Calculated properties

Ga5Ni13 [C2/m] was studied in r2SCAN, where its shortest Ni–Ga distance equals 2.39 Å and its shortest Ni–Ni distance equals 2.43 Å.
D022 ZrAl3 [I4/mmm] was studied in r2SCAN, where its shortest Al–Al distance equals 2.79 Å and its shortest Zr–Al distance equals 2.79 Å.
Sc4YLa3O12 [Pm] was studied in r2SCAN, where its shortest Sc–O distance equals 2.08 Å, its shortest Y–O distance equals 2.26 Å and its shortest La–O distance equals 2.36 Å.
NaLi5Cl6 [C2/m] was studied in r2SCAN, where its shortest Li–Cl distance equals 2.49 Å and its shortest Na–Cl distance equals 2.69 Å.
W2RuIr5 [Amm2] was studied in r2SCAN, where its shortest Ir–Ir distance equals 2.70 Å, its shortest Ru–Ir distance equals 2.70 Å, its shortest W–Ru distance equals 2.70 Å and its shortest W–Ir distance equals 2.71 Å.
Within r2SCAN+U, CuRbCl3 [C2/c] is found to have a shortest Cu–Cl distance of 2.28 Å and a shortest Rb–Cl distance of 3.35 Å.
Within r2SCAN, Pt3Co2Fe2 [Cmmm] is found to have a shortest Co–Co distance of 2.32 Å, a shortest Fe–Co distance of 2.48 Å, a shortest Co–Pt distance of 2.63 Å and a shortest Pt–Pt distance of 2.67 Å.
Sc2RuB6 [Pbam] was studied in r2SCAN, where its shortest B–B distance equals 1.71 Å, its shortest Ru–B distance equals 2.27 Å and its shortest Sc–B distance equals 2.47 Å.
Ga3ZnZr4 [Pmm2] was studied in r2SCAN, where its shortest Zn–Ga distance equals 2.50 Å, its shortest Ga–Ga distance equals 2.52 Å, its shortest Zr–Ga distance equals 2.81 Å and its shortest Zr–Zn distance equals 2.82 Å.
Within r2SCAN, Al6GaCu [P4/mmm] is found to have a shortest Al–Al distance of 2.72 Å, a shortest Cu–Al distance of 2.72 Å and a shortest Ga–Al distance of 2.79 Å.
TaV5Mo2 [I4/mmm] was studied in r2SCAN, where its shortest Ta–V distance equals 2.66 Å, its shortest V–Mo distance equals 2.66 Å and its shortest V–V distance equals 2.66 Å.
Within r2SCAN+U, AgNiCrF6 [P-31c] is found to have a shortest Cr–F distance of 1.92 Å, a shortest Ni–F distance of 2.01 Å and a shortest Ag–F distance of 2.45 Å.